Calculated properties

* freestanding ZrO2 membrane with (110) faces and 6 cation layers, derived from the tetragonal P42/nmc polymorph, orientation given for a 3.6 × 3.6 × 5.2 Å bulk cell, excess oxygen bound as peroxide, 1 O per 26 Å² cell on each surface: one-shot HSE06 on r²SCAN+rVV10 orbitals and geometries (remark: not checked against measurements; it may have no barrier to the lower form; only metastable; the k-mesh can miss a band edge) energy from the valence band maximum to the vacuum level (average of both surfaces) 8.17 eV, χ (mean of both faces) 3.04 eV, calculated band-gap energy (counting any surface states) 5.1 eV
* unsupported (210) nanosheet comprising 3 cationic layers of antipolar Pbca-HfO2, clean slab, indexed to a 10.0 × 5.2 × 5.0 Å bulk cell: one-shot HSE06 on r²SCAN+rVV10 orbitals and geometries (remark: not checked against measurements; it may have no barrier to the lower form; only metastable; the k-mesh can miss a band edge) ionisation potential referenced to the higher of the two faces' vacuum levels 5.99 eV, IE (lower-E_vac face) 5.96 eV, E_vac − E_CBM at the surface with the higher vacuum level 1.73 eV, electron affinity χ at the face with the lower vacuum level 1.70 eV, calculated band-gap energy (counting any surface states) 4.3 eV